At the TASK on r2SCAN geometries level, N-doped ZnSe (F-43m, 6.9×10²⁰ cm⁻³, 3.12% of Se sites substituted) (periodic dopants in the neutral charge state, lattice vectors of the r2SCAN-relaxed undoped host, spin-orbit effects omitted) (remark: not checked against measurements) shows a dopant-induced VB edge shift (host-core reference) of 0.020 eV, a spectral weight PKm(k) of the valence band edge state of 96 %, a fraction of the valence band edge state on nitrogen of 3.1 %, a CBM shift upon doping, with host-core alignment of -0.168 eV, a spectral weight PKm(k) of the conduction band edge state of 92 % and a projection of the CBM state onto N of 3.2 %.
According to PBEsol on HSE06 geometries, F on O's site next to Ti on Hf's site in HfO2 (Pca21) (charge 0, spin 1/2, on the O site with 3 Hf at a mean 2.10 Å, about C1 symmetry, nucleus: Hf with 7 O at 2.04 to 2.23 Å, 3.33 Å from the atom with the most spin) (remark: hardly checked against measurements for such a metal; the electron may be partly the host's own; the isotropic part lacks core polarization) has an A_iso(¹⁷⁷Hf) of 14.1 MHz and a ¹⁷⁷Hf dipolar HFC A_dip (A∥ = A_iso + 2A_dip) of -0.28 MHz.
According to HSE06, a substitutional Au impurity at the Si site in 3C-SiC (3C polytype, charge +1, spin 1, about C1 symmetry, nucleus: C with 4 Si at 1.88 to 1.89 Å, 2.92 Å from the atom with the most spin, mean of 3 alike) (remark: the ground state is unsure) has a ¹³C isotropic hyperfine parameter a_iso of 7.04 MHz, a dipolar ¹³C hyperfine coupling constant T (A∥ = a_iso + 2T) of 2.01 MHz, a net unpaired spin inside the atomic Voronoi polyhedron of 0.036 electrons, a PAW-sphere s spin population of the atom of 0.003 electrons and a net p-electron spin within the atom's projector augmented-wave sphere of 0.021 electrons.
At the r2SCAN+rVV10 level, amorphous Si2N2O with 1.7 NH2, 3.4 OH and 3.4 NH per nm², after adsorbing 5.1 HF per nm² (1.18 nm² cell) (remark: a rebuilt layer, which a real surface needn't reach; one patch of a glass that a learned potential made; the starting surface has a lower form) shows a mean q_Bader(N) before modification, lifted surface N bonded to 1 added H atoms of -2.02 e and a mean Bader charge of lifted surface N bonded to 1 H from the added atoms, after modification of -1.13 e.
According to rev-vdW-DF2, the band of the Si-O stretch of OH bonded to Hf and Si (one mode per cell) at the reacting site after the step O-Hf(OMe)3* → O-HfH(OMe)2* + H2C=O (earlier: Hf(OMe)4 monomer binds at O-H and loses OMe as MeOH) on low-cristobalite SiO2(101) (single-silanol coverage: 4.9 nm⁻²) (cell area 1.6 nm²) (remark: the product may have lower forms) has a mean length of the bonds involved in the stretch of 1.687 Å.
At the HSE06 level, a Li–Mg defect pair (Li_{Al}–Mg_{Al}) in 2H-AlN (charge 0, spin 3/2, about Cs symmetry, nucleus: Li with 4 N at 1.97 to 2.12 Å, part of the defect, 1.97 Å from the atom with the most spin) shows a smallest-magnitude principal value of the ⁷Li hyperfine tensor of -1.80 MHz, an intermediate-magnitude principal value of the ⁷Li hyperfine tensor of 2.35 MHz and a largest-magnitude principal component of the ⁷Li HFC tensor of 3.09 MHz.
According to r2SCAN, S on N's site next to a vacancy of Ga in wurtzite GaN (P63mc) (net spin 3 μB at charge +1 and 2 μB at charge 0, in a metastable form at charge 0) (remark: the spin is unsure; such energies were too low in their lab check) has a vertical photoluminescence energy for electron capture at charge +1 of 1.35 eV, a vertical optical transition energy for electron ionization at q = 0 of 2.18 eV, an Eem for hole capture at q = 0 (vertical, if radiative) of 0.18 eV and a vertical absorption energy for exciting a valence band electron to the defect at charge +1 of 1.02 eV.
At the rev-vdW-DF2 with HSE06 band edges level, interstitial Li in galena (PbS) (Fm-3m) (with the pure elements as reservoirs) (remark: a lower state may be missing; not checked against measurements) shows a formation energy ΔEf with the Fermi level at the center of the bandgap of -0.72 eV and a stable charge state q at midgap EF of 1 e.